First-principles data

HfSnH4 [R-3m]; PET-MAD-S 1.6 (machine-learned potential); second-order elastic constant C11: 119.2 GPa; second-order elastic constant C12: 73.91 GPa; second-order elastic constant C13: 23.33 GPa; second-order elastic constant C33: 89.92 GPa; second-order elastic constant C44: -249.9 GPa; maximum zone-centre phonon frequency ω_max of the modelled cell: 1369 1/cm
Li2BSb [Fm-3m]; PET-OMat-S (machine-learned potential); second-order elastic constant C11: 36.59 GPa; second-order elastic constant C12: 44.96 GPa; second-order elastic constant C44: 8.65 GPa; maximum zone-centre phonon frequency ω_max of the modelled cell: 329.4 1/cm